DFT results

[r2SCAN+rVV10] Ca4Ti4O11 in #1, (1-10)-oriented surface: γ_surf = 1.4 J m-2
[r2SCAN+U+rVV10] SmCrTeO6 in #163: ρ_calc = 6.22 g/cm^3, signed distance to the hull of all other phases (positive above) = -8 meV atom⁻¹